First-principles data

With r2SCAN, we obtain for AgSnGeS4 (Imma) an elastic constant (C11) of 84.3 GPa, an elastic constant (C12) of 47.5 GPa, an elastic constant (C13) of 56.4 GPa, an elastic constant (C22) of 115 GPa, an elastic constant (C23) of 64.7 GPa and an elastic constant (C33) of 77.4 GPa.